DFT results

Q: What does harmonic transition-state theory on RPBE//rev-vdW-DF2 give for the surface reaction CH4_ads → CH3_ads + H_ads on single-crystal Ru(10-11) (remark: the reactant is unbound in this method, so this means little)?
A: The decadic logarithm of the forward rate coefficient in s⁻¹ at 200 °C is 5.1, the decadic logarithm of the forward rate coefficient in s⁻¹ at 300 °C is 6.2 and the decadic logarithm of the forward rate coefficient in s⁻¹ at 400 °C is 7.0.

Task: estimate the harmonic transition-state theory on optB88-vdW//rev-vdW-DF2 result for the SiClCH3* fragmentation step giving CH3* + SiCl* on an Mo(110) slab (remark: the same calculation in rev-vdW-DF2 missed its lab check on barriers).
Answer: decadic logarithm of the forward rate coefficient in s⁻¹ at 200 °C 8.6, decadic logarithm of the forward rate coefficient in s⁻¹ at 300 °C 9.3, decadic logarithm of the forward rate coefficient in s⁻¹ at 400 °C 9.8 and log10 k_b (s⁻¹ per site, unit coverages) at 300 °C 2.5

Q: What does harmonic transition-state theory on optB88-vdW//rev-vdW-DF2 give for the reaction AlH(acac)* → Al(acac)* + H* on Ir(111) (acac: acetylacetonate) (remark: the same calculation in rev-vdW-DF2 missed its lab check on barriers; a stray imaginary mode, so a lower structure may lie near; no saddle was found on the path)?
A: The decadic logarithm of the forward rate coefficient in s⁻¹ at 200 °C is 12.4, the decadic logarithm of the forward rate coefficient in s⁻¹ at 300 °C is 12.8, the decadic logarithm of the forward rate coefficient in s⁻¹ at 400 °C is 12.9 and the log10 k_b (s⁻¹ per site, unit coverages) at 300 °C is 13.1.

Task: estimate the harmonic transition-state theory on RPBE//rev-vdW-DF2 result for SiBr2I2* dissociation into SiBrI2* and Br* on the Si-terminated C49-TiSi2(021) surface (a < c < b) (remark: the path may rise further; only an estimate, as no saddle converged; the reactant is unbound in this method, so this means little).
Answer: decadic logarithm of the forward rate coefficient in s⁻¹ at 200 °C 10.5, decadic logarithm of the forward rate coefficient in s⁻¹ at 300 °C 10.9 and decadic logarithm of the forward rate coefficient in s⁻¹ at 400 °C 11.2

Task: estimate the harmonic transition-state theory on r2SCAN+rVV10//rev-vdW-DF2 result for CH2CHC* dissociation to CHCHC* + H* on the CoSi(100) surface exposing both Co and Si (remark: the same calculation in rev-vdW-DF2 missed its lab check on barriers; the saddle is mainly another motion than the bond's breaking; the slab's lower magnetic state isn't used).
Answer: decadic logarithm of the forward rate coefficient in s⁻¹ at 200 °C 5.5, decadic logarithm of the forward rate coefficient in s⁻¹ at 300 °C 6.9, decadic logarithm of the forward rate coefficient in s⁻¹ at 400 °C 7.8 and log10 k_b (s⁻¹ per site, unit coverages) at 300 °C 7.9

Task: estimate the harmonic transition-state theory on RPBE//rev-vdW-DF2 result for (CH3)3CNH2* → CH3C(CH2)(CH3)NH2* + H* on Rh(111) precovered with 7.9 NH/nm² (1.01 nm² of surface per periodic cell) (remark: the layer rearranges into a higher form than its reference, and a lower one may exist; may be too fast, as any rise to the separated fragments isn't counted; the reactant is unbound in this method, so this means little).
Answer: decadic logarithm of the forward rate coefficient in s⁻¹ at 200 °C -17.9, decadic logarithm of the forward rate coefficient in s⁻¹ at 300 °C -12.8 and decadic logarithm of the forward rate coefficient in s⁻¹ at 400 °C -9.2

Q: What does harmonic transition-state theory on RPBE//rev-vdW-DF2 give for the reaction CH2CCHC(CH2)O* → CH2C(O)CHCCH* + H* on Sc/Si-terminated ScSi(010) (axes c < a < b)?
A: The decadic logarithm of the forward rate coefficient in s⁻¹ at 200 °C is -0.5, the decadic logarithm of the forward rate coefficient in s⁻¹ at 300 °C is 1.8, the decadic logarithm of the forward rate coefficient in s⁻¹ at 400 °C is 3.4 and the log10 k_b (s⁻¹ per site, unit coverages) at 300 °C is 3.4.

Q: What does harmonic transition-state theory on RPBE//rev-vdW-DF2 give for the surface reaction Al(CH3)F2_ads → Al(CH3)F_ads + F_ads on single-crystal W(110)?
A: The decadic logarithm of the forward rate coefficient in s⁻¹ at 200 °C is 7.3, the decadic logarithm of the forward rate coefficient in s⁻¹ at 300 °C is 8.3, the decadic logarithm of the forward rate coefficient in s⁻¹ at 400 °C is 9.0, the log10 k_b (s⁻¹ per site, unit coverages) at 300 °C is 11.8 and the common logarithm of the reaction probability per molecule striking the surface from the gas at 300 °C is -0.2.

Q: What does harmonic transition-state theory on optB88-vdW//rev-vdW-DF2 give for the reaction Mo(NH)I2* → Mo(NH)I* + I* on Mo/N-terminated β-Mo2N(001) (remark: the same calculation in rev-vdW-DF2 missed its lab check on barriers; the program warned about an electronic state)?
A: The decadic logarithm of the forward rate coefficient in s⁻¹ at 200 °C is 11.8, the decadic logarithm of the forward rate coefficient in s⁻¹ at 300 °C is 11.9, the decadic logarithm of the forward rate coefficient in s⁻¹ at 400 °C is 12.0 and the log10 k_b (s⁻¹ per site, unit coverages) at 300 °C is 7.6.

Q: What does harmonic transition-state theory on rev-vdW-DF2 give for the reaction SiIOC(CH3)(CHC(CH3)(O))* → SiOC(CH3)(CHC(CH3)(O))* + I* on Si-terminated IrSi(011) (axes b < a < c) (remark: this method missed its lab check on barriers)?
A: The decadic logarithm of the forward rate coefficient in s⁻¹ at 200 °C is 4.8, the decadic logarithm of the forward rate coefficient in s⁻¹ at 300 °C is 6.1, the decadic logarithm of the forward rate coefficient in s⁻¹ at 400 °C is 7.1 and the log10 k_b (s⁻¹ per site, unit coverages) at 300 °C is 9.5.

Q: What does harmonic transition-state theory on optB88-vdW//rev-vdW-DF2 give for the reaction NiCp(NO)* → Ni(NO)* + (Cp)* on Al/Ni-terminated NiAl(110) (remark: the same calculation in rev-vdW-DF2 missed its lab check on barriers)?
A: The decadic logarithm of the forward rate coefficient in s⁻¹ at 200 °C is -3.9, the decadic logarithm of the forward rate coefficient in s⁻¹ at 300 °C is -1.0, the decadic logarithm of the forward rate coefficient in s⁻¹ at 400 °C is 1.1, the log10 k_b (s⁻¹ per site, unit coverages) at 300 °C is 9.2 and the common logarithm of the reaction probability per molecule striking the surface from the gas at 300 °C is -0.1.

Task: estimate the harmonic transition-state theory on r2SCAN+rVV10//rev-vdW-DF2 result for the surface reaction CH3C(O)CH2O_ads → CH3C(CH2)O_ads + O_ads on single-crystal Cu(111) (remark: the same calculation in rev-vdW-DF2 missed its lab check on barriers).
Answer: decadic logarithm of the forward rate coefficient in s⁻¹ at 200 °C 1.9, decadic logarithm of the forward rate coefficient in s⁻¹ at 300 °C 3.7, decadic logarithm of the forward rate coefficient in s⁻¹ at 400 °C 5.0 and log10 k_b (s⁻¹ per site, unit coverages) at 300 °C 3.9

Q: What does harmonic transition-state theory on RPBE//rev-vdW-DF2 give for the reaction Al(EtCp)Cl* → Al(EtCp)* + Cl* on Al-terminated RuAl(100)?
A: The decadic logarithm of the forward rate coefficient in s⁻¹ at 200 °C is 10.7, the decadic logarithm of the forward rate coefficient in s⁻¹ at 300 °C is 11.1 and the decadic logarithm of the forward rate coefficient in s⁻¹ at 400 °C is 11.3.

Q: What does harmonic transition-state theory on r2SCAN+rVV10//rev-vdW-DF2 give for decomposition of surface-bound SiI to I* and Si* on Si-terminated CoSi2 (111) (remark: the same calculation in rev-vdW-DF2 missed its lab check on barriers)?
A: The decadic logarithm of the forward rate coefficient in s⁻¹ at 200 °C is 5.3, the decadic logarithm of the forward rate coefficient in s⁻¹ at 300 °C is 6.7, the decadic logarithm of the forward rate coefficient in s⁻¹ at 400 °C is 7.6 and the log10 k_b (s⁻¹ per site, unit coverages) at 300 °C is 6.0.

Task: estimate the harmonic transition-state theory on r2SCAN+rVV10//rev-vdW-DF2 result for the reaction 2 NH2* → NH3* + NH* on N-terminated ε-TaN(10-11) (remark: the same calculation in rev-vdW-DF2 missed its lab check on barriers).
Answer: log10 of the forward rate coefficient in s⁻¹ per surface site at 200 °C, for unit coverages of the reactants -0.5, log10 of the forward rate coefficient in s⁻¹ per surface site at 300 °C, for unit coverages of the reactants 1.9, log10 of the forward rate coefficient in s⁻¹ per surface site at 400 °C, for unit coverages of the reactants 3.5 and log10 k_b (s⁻¹ per site, unit coverages) at 300 °C 6.3

Q: What does harmonic transition-state theory on rev-vdW-DF2 give for hydrogen transfer from adsorbed CH3CH to the Si-terminated HfSi(210) surface (b < c < a setting) to form adsorbed CH3C (remark: this method missed its lab check on barriers)?
A: The decadic logarithm of the forward rate coefficient in s⁻¹ at 200 °C is 3.3, the decadic logarithm of the forward rate coefficient in s⁻¹ at 300 °C is 5.1, the decadic logarithm of the forward rate coefficient in s⁻¹ at 400 °C is 6.3 and the log10 k_b (s⁻¹ per site, unit coverages) at 300 °C is 7.4.

Task: estimate the harmonic transition-state theory on optB88-vdW//rev-vdW-DF2 result for *Al(CH3)BrCl → *Al(CH3)Cl + *Br on Al3Ta(110) (Al-terminated) (remark: the same calculation in rev-vdW-DF2 missed its lab check on barriers).
Answer: decadic logarithm of the forward rate coefficient in s⁻¹ at 200 °C 8.4, decadic logarithm of the forward rate coefficient in s⁻¹ at 300 °C 9.2, decadic logarithm of the forward rate coefficient in s⁻¹ at 400 °C 9.7, log10 k_b (s⁻¹ per site, unit coverages) at 300 °C 12.1 and common logarithm of the reaction probability per molecule striking the surface from the gas at 300 °C 0.0